crystal  space group  case  method  remark  isotropic ²⁹Si hyperfine coupling a [MHz]  axial ²⁹Si hyperfine coupling b (A∥ = a + 2b) [MHz]
4H-SiC  -  (N(i) + O(i)) complex, 4H polytype, charge +2, spin 1/2, about Cs symmetry, nucleus: Si with 1 N at 1.68 Å, 1 O at 1.74 Å and 2 C at 1.77 Å, 1.68 Å from the atom with the most spin  HSE  the isotropic part lacks core polarization  20.2  -0.49
beta-Si3N4  P63/m  vacancy of N, charge +2, spin 1/2, on the N site with 3 Si at a mean 1.73 Å, about Cs symmetry, nucleus: Si with 4 N at 1.72 to 1.76 Å, 2.96 Å from the atom with the most spin, mean of 4 alike  PBEsol on HSE06 geometries  this charge is never the stable one; the isotropic part lacks core polarization  -6.27  -0.32
α-quartz SiO2  -  (Al(Si) + N(O)) complex, charge 0, spin 1, about C1 symmetry, nucleus: Si with 3 O at 1.59 Å and 1 N at 1.77 Å, 1.77 Å from the atom with the most spin  DD-PBE0 on HSE06 geometries  the isotropic part lacks core polarization  29.6  -0.83
diamond cubic Si  Fd-3m  Sn on Si's site next to interstitial Si, charge +1, spin 1/2, about Cs symmetry, nucleus: Si with 5 Si at 2.34 to 2.45 Å, 2.44 Å from the atom with the most spin  HSE  this charge is never the stable one; the isotropic part lacks core polarization  -46.8  -3.05